DFT results

We ran HISS on tetragonal vanadium monoxide [P4/nmm, no. 129] and found that its density of states within about 0.2 eV of the Fermi energy is 0.436 states/eV per atom and its average electron speed at the Fermi level is 5.549 10⁵ m/s. We ran WC on the (001) surface of PoSe3 [Im-3m] (14.7 Å film) and found that its density of states within about 0.2 eV of the Fermi energy is 0.599 states/eV per atom. When the (10$\bar{1}$0) facet of hexagonal Zr$_{6}$CuAs$_{2}$ [P$\bar{6}$2m, no. 189] (t$_{film}$ = 19.2 Å) is calculated with optPBE-vdW, the density of states within about 0.2 eV of the Fermi energy is 1.023 states/eV per atom. We ran r²SCAN on a (110) thin film of SrCaPtAu (approximately 8 Å thick, with Pd on the outermost Au sites) (remark: doubtful) and found that its density of states within about 0.2 eV of the Fermi energy is 0.294 states/eV per atom. When the (100) surface of YRh2Ga2 [P4/nmm] (4.2 Å film) is calculated with GGA-PBEsol (remark: doubtful), the density of states within about 0.2 eV of the Fermi energy is 0.516 states/eV per atom. We ran r²SCAN on cubic Mn$_{2}$IrSi [F$\bar{4}$3m, no. 216] and found that its density of states within about 0.2 eV of the Fermi energy is 0.924 states/eV per atom, its average electron speed at the Fermi level is 3.074 10⁵ m/s, its degree of spin polarisation around E$_{F}$ is -56.42 % and its maximum site-projected spin moment is 3.769 μ_B. When the (100) surface of PtPb2 [I4/mcm] (7.0 Å film) is calculated with SOGGA (remark: doubtful), the density of states within about 0.2 eV of the Fermi energy is 0.399 states/eV per atom. We ran GGA-PBEsol on a (110) thin film of iron monosilicide (approximately 14 Å thick, with Mn on the outermost Fe sites) and found that its density of states within about 0.2 eV of the Fermi energy is 0.480 states/eV per atom, its degree of spin polarisation around E$_{F}$ is -39.75 % and its maximum site-projected spin moment is 1.413 μ_B. When the (100) facet of tetragonal PdCu$_{3}$ [I4/mmm, no. 139] (t$_{film}$ = 9.2 Å) is calculated with r2SCAN+SOC, the density of states within about 0.2 eV of the Fermi energy is 0.279 states/eV per atom. We ran BLYP on the (10$\bar{1}$1) facet of rhombohedral MoPd$_{2}$ [R$\bar{3}$m, no. 166] (t$_{film}$ = 11.9 Å) and found that its density of states within about 0.2 eV of the Fermi energy is 1.122 states/eV per atom. When the (100) facet of tetragonal Ba$_{2}$Cu$_{3}$Se$_{2}$O$_{2}$ [I4/mmm, no. 139] (t$_{film}$ = 6.0 Å) is calculated with vdW-DF2 (remark: doubtful), the density of states within about 0.2 eV of the Fermi energy is 0.284 states/eV per atom. We ran r²SCAN on a (10-10) film of Nb2Co3Sn (about 9 Å thick (on the ordered crystal's own axes), with Pt for the outermost Co) and found that its density of states within about 0.2 eV of the Fermi energy is 1.157 states/eV per atom. When a (001) thin film of trinickel phosphide (approximately 10 Å thick, with Cu on the outermost Ni sites) is calculated with GGA-PBEsol, the density of states within about 0.2 eV of the Fermi energy is 0.465 states/eV per atom. We ran HSE on the (010) facet of orthorhombic Sr$_{4}$Ag [Fdd2, no. 43] (t$_{film}$ = 11.3 Å) and found that its density of states within about 0.2 eV of the Fermi energy is 0.758 states/eV per atom. We ran HSE on the (001) facet of tetragonal ZrNi$_{4}$P$_{2}$ [P4$_{2}$/mnm, no. 136] (t$_{film}$ = 7.1 Å) and found that its density of states within about 0.2 eV of the Fermi energy is 0.458 states/eV per atom. We ran HSE on the (110) facet of tetragonal Sc$_{3}$NiZn$_{2}$ [P4/mmm, no. 123] (t$_{film}$ = 6.8 Å) and found that its density of states within about 0.2 eV of the Fermi energy is 0.654 states/eV per atom.